Compound & System & Theory & Remark & Energy of the same dissociation (from the separated reactants to its lowest product found, which may be bonded otherwise than in the equation) [eV] \\
\hline
fluorinated wurtzite ZnO (0001) surface carrying 5.6 bridging F atoms per nm² & etch step *ZnF + HF(g) → *ZnF-F + H (on 1 O), where F is shared with Zn and Zn (HF splitting its H-F bond), at a site with one Zn that starts bonded to O at 1.93, O at 1.93, O at 1.94 and F at 2.07 Å, 1.08 nm² cell & r²SCAN+rVV10 & not checked against measurements; other bonds change too; the polar slab has an unscreened field & -1.01 \\